First-principles data

Compound; Space group; Functional; Remark; Result
(100) CaCu3Fe2Sb2O12 surface; Pn-3, #201; r²SCAN+U+rVV10; may be polar; surface energy 1.6 J/m2
hafnon (HfSiO4); -; r²SCAN with independent particles and HSE06's gap, where absorption reaches 1 per μm; by direct transitions alone, 0.37 eV above the indirect gap; photon energy at which absorption reaches 1 per μm 7.61 eV